Computed values

[PBEsol] TiNb₃P₄ [Pmm2]: density of states within about 0.2 eV of the Fermi energy = 0.545 states/eV per atom, polycrystalline shear modulus in the Voigt-Reuss-Hill approximation = 97.38 GPa, VRH-averaged elastic modulus E = 246.0 GPa, Poisson's ratio (Voigt–Reuss–Hill average) = 0.263, longitudinal wave velocity of the polycrystalline aggregate = 6.915 km s⁻¹, vt (polycrystal) = 3.920 km s⁻¹
[r²SCAN] Y₈Pd [P6̄2m]: mean atomic volume = 30.5 Å³ per atom
[HSE06] wurtzite-stannite Cu₂ZnSnS₄, under 8 GPa: longest Zn bond length in the first coordination shell = 2.292 Å, volume change = -8.778 %
[PET-OMat-S (machine-learned potential)] Zr₂MnIn [P4/mmm], under 7.5 GPa: mean atomic volume = 18.4 Å³ per atom
[HSE06] Y₃GaSe₄S₂ [P1], biaxial ε∥ = +1.2%, (001) plane: calculated min. direct gap = 2.566 eV
[r²SCAN] UPSe [P4/nmm]: density of states within about 0.2 eV of the Fermi energy = 0.866 states/eV per atom, spin polarisation in the vicinity of the Fermi level = 84.91 %, maximum spin magnetic moment on a single atom = 2.418 Bohr magnetons [experimental value: ordered moment = 1.4 μB (ZrSiS type, for U)]
[HSE12s] SrPd2AsP3 [Imm2], +1.6% biaxial strain in the (010) plane: mean atomic volume = 20.6 Å³ per atom
[HSE06] wurtzite-stannite Cu₂ZnGeSe₄: calculated band-gap energy = 0.98 eV [experimental value: Cu2ZnGeSe4 (phase not stated): band gap = 1.63 eV (direct)]
[r²SCAN] Zn7S2Se2Te3 [R3m]: density ρ = 5.202 g/cc, average nearest-neighbor distance = 2.450 Å, lattice parameter along the a axis = 4.094 Å, c lattice constant = 70.08 Å, average distance from the Zn site to its 4 nearest neighbors = 2.509 Å
[PBEsol] RhAg₃Cu₄ [Pmm2]: density ρ = 10.33 g/cc, average nearest-neighbor distance = 2.604 Å, lattice parameter along the a axis = 3.788 Å, b lattice parameter = 3.913 Å, c lattice constant = 7.381 Å, average distance from the Rh site to its 12 nearest neighbors = 2.692 Å
[BEEF-vdW] Al₄P₃Sb [P4̄m2], lattice fixed to that of Al₄As₃Sb: calculated min. direct gap = 1.073 eV
[PBEsol] MnFe2Co [I4/mmm] (remark: doubtful): minimum optical phonon frequency ω_min at the Γ point (imaginary modes negative) = 218.5 cm⁻¹
[PET-MAD-S 1.6 (machine-learned potential)] Rb2Sc2Bi2S [I4/mmm]: formation energy from the elements = -1.15 eV atom⁻¹
[PBEsol] FeCoPtNi [Pmmm], biaxial ε∥ = +1%, (001) plane: lattice parameter along the a axis = 3.619 Å, b lattice parameter = 3.644 Å, c lattice constant = 3.647 Å, density ρ = 12.72 g/cc, average nearest-neighbor distance = 2.568 Å, shortest center-to-vertex distance in the Fe coordination polyhedron = 2.568 Å
[SevenNet-0 (machine-learned potential)] MnNi6In [P4/mmm]: formation energy from the elements = -0.06 eV atom⁻¹
[r²SCAN] Fe₁₁Si [Cmmm], FM ordering: magnetization M = 2.33 μ_B/atom
[PBEsol] Mo₂Co₃Pt₂Ni [I4̄m2]: density of states within about 0.2 eV of the Fermi energy = 0.935 states/eV per atom, spin polarisation in the vicinity of the Fermi level = -14.62 %, maximum spin magnetic moment on a single atom = 0.395 Bohr magnetons
[r2SCAN+rVV10] Bi₄SSeTe₄ [R3m], +1% [112̄0] uniaxial strain: calculated min. direct gap = 0.292 eV
[PBEsol] BaSbO₃ [C2/m], +2.25% [001] uniaxial strain: conduction-band effective mass = 0.26 m0
[HSE06] A15 Cr3Ru [Pm-3n]: density of states within about 0.2 eV of the Fermi energy = 1.030 states/eV per atom, polycrystalline shear modulus in the Voigt-Reuss-Hill approximation = 110.8 GPa, VRH-averaged elastic modulus E = 295.0 GPa, C11 = 492.9 GPa, C12 = 192.2 GPa, C44 = 90.11 GPa
[v2-sregTM] Ga₃AlP₂As₂ [Fmm2]: calculated min. direct gap = 1.534 eV
[rev-vdW-DF2] SnSiN2 [P-6m2]: minimum optical phonon frequency ω_min at the Γ point (imaginary modes negative) = -412.2 cm⁻¹
[vdW-DF3-opt2] wurtzite HgS [P6₃mc] (remark: doubtful: it includes the strain energy of another functional's geometry): formation energy from the elements = -0.20 eV atom⁻¹ [experimental value: HgS (phase not stated): formation enthalpy = -58.2 kJ/mol (298 K)]
[rev-vdW-DF2] Li₂TeCl₆ [P3̄1m], +1.5% [11̄00] uniaxial strain: energy relative to the unstrained structure = 0.603 meV per atom, σ (uniaxial, tension positive) = 0.545 GPa